Task: estimate the HSE06 result for a substitutional Sn impurity at the In site (site 1 of 2) in AlIn$_{2}$P$_{3}$ in C222$_{1}$, #20 (1 out of 8) (remark: doubtful: it includes the strain energy of another functional's geometry).
Answer: substitutional energy 1.54 eV

Task: estimate the r2SCAN result for a substitutional Br impurity at the Te site (4-fold site) in Rh$_{3}$Te$_{8}$ in R-3, #148 (1 out of 24).
Answer: substitutional energy 0.49 eV

Task: estimate the PBEsol result for a substitutional Zn impurity at the In site (site 1 of 3) in BiInAu in P3m1, #156 (1 out of 12).
Answer: substitutional energy 0.23 eV

Q: What does HSE06 give for a substitutional Ag impurity at the Cu site in CuIr$_{4}$ in I4/m, #87 (1 out of 8) (remark: doubtful: it includes the strain energy of another functional's geometry)?
A: The substitutional energy is 1.35 eV.

Task: estimate the PBEsol result for a substitutional Bi impurity at the Sn site in SnIr$_{2}$La$_{5}$ in Fmmm, #69 (1 out of 4).
Answer: substitutional energy -0.26 eV

Q: What does r2SCAN+SOC give for a substitutional Ga impurity at the Sn site (site 1 of 3) in Sn$_{4}$AuSb$_{3}$ in Pmn2$_{1}$, #31 (1 out of 16) (remark: doubtful: it includes the strain energy of another functional's geometry)?
A: The substitutional energy is -0.15 eV.

Q: What does HSE06+D3(BJ) give for a substitutional Cr impurity at the Re site (next to 3 Re, 1 S, 3 Se and 2 Te) in Re$_{2}$SSe$_{2}$Te in P-1, #2 (1 out of 12)?
A: The substitutional energy is 0.33 eV.

Task: estimate the HSE06 result for Pt substituting for Ag (site 4 of 5) in Ag5Al7 in Pm (1 in 10) (remark: doubtful: it includes the strain energy of another functional's geometry).
Answer: substitutional energy -2.31 eV

Q: What does r2SCAN give for a substitutional Cu impurity at the Zn site in ZnNi$_{4}$U in F-43m, #216 (1 out of 4)?
A: The substitutional energy is 0.24 eV.

Task: estimate the BLYP result for a substitutional W impurity at the Cd site in cadmium diarsenide in I4$_{1}$22, #98 (1 out of 8) (remark: doubtful: it includes the strain energy of another functional's geometry).
Answer: substitutional energy 3.43 eV

Task: estimate the PBEsol result for a substitutional Au impurity at the Ir site in Ir$_{3}$Y$_{5}$ in P6$_{3}$/mcm, #193 (1 out of 12).
Answer: substitutional energy 0.02 eV

Q: What does PBEsol give for a substitutional Au impurity at the Al site in titanium aluminum carbide 312 MAX phase (1 out of 8)?
A: The substitutional energy is 0.17 eV.

Task: estimate the OFR2 result for a substitutional Au impurity at the Pd site (site 1 of 4) in Pd$_{9}$Hf$_{2}$La in P4/mmm, #123 (1 out of 18) (remark: doubtful: it includes the strain energy of another functional's geometry).
Answer: substitutional energy 0.68 eV

Q: What does PBEsol give for Cu substituting for Ir in MoIr3 in P63/mmc (1 in 18)?
A: The substitutional energy is 1.09 eV.

Task: estimate the WC result for a substitutional Sn impurity at the Ge site in Ga$_{4}$Cu$_{3}$Sr$_{2}$Ge in P-4m2, #115 (1 out of 4) (remark: doubtful: it includes the strain energy of another functional's geometry).
Answer: substitutional energy 0.10 eV

Q: What does PET-MAD-S 1.6 (machine-learned potential) give for a substitutional S impurity at the Se site in a sheet of Sn$_{2}$Te$_{2}$Se (1 out of 7)?
A: The substitutional energy is 0.06 eV.

Task: estimate the LDA result for a substitutional Sc impurity at the Zn site in kesterite-type copper zinc germanium sulfide (1 out of 5) (remark: doubtful: it includes the strain energy of another functional's geometry).
Answer: substitutional energy -1.26 eV

Q: What does PBEsol give for a substitutional Cd impurity at the Zn site in Mn$_{3}$ZnO$_{7}$ in R-3, #148 (1 out of 4) (remark: not the ground state)?
A: The substitutional energy is 0.95 eV.

Q: What does r2SCAN give for a substitutional P impurity at the S site (site 1 of 2) in Cd$_{5}$S$_{3}$Se$_{2}$ in Cm, #8 (1 out of 9)?
A: The substitutional energy is 2.54 eV.

Task: estimate the vdW-DF-C09 result for a substitutional Zn impurity at the Al site in AlGa$_{2}$InP$_{4}$ in I-4, #82 (1 out of 5) (remark: doubtful: it includes the strain energy of another functional's geometry).
Answer: substitutional energy 1.53 eV

Task: estimate the PBEsol result for a substitutional Ge impurity at the Si site in VTi$_{2}$Si$_{2}$ in P4/mbm, #127 (1 out of 12).
Answer: substitutional energy 0.38 eV

Task: estimate the PET-OMat-S (machine-learned potential) result for a substitutional Zn impurity at the Ga site (4-fold site) in Ga$_{3}$AgAu$_{4}$Sr$_{2}$ in C222, #21 (1 out of 9).
Answer: substitutional energy 0.12 eV

Task: estimate the HSE06 result for a substitutional Ge impurity at the In site (next to 2 N) in In$_{4}$N$_{3}$As in Pmm2, #25 (1 out of 16) (remark: doubtful: it includes the strain energy of another functional's geometry).
Answer: substitutional energy 0.37 eV

Task: estimate the PET-OMat-S (machine-learned potential) result for a substitutional Rh impurity at the Pt site in pyrite platinum pernitride (1 out of 16).
Answer: substitutional energy -0.39 eV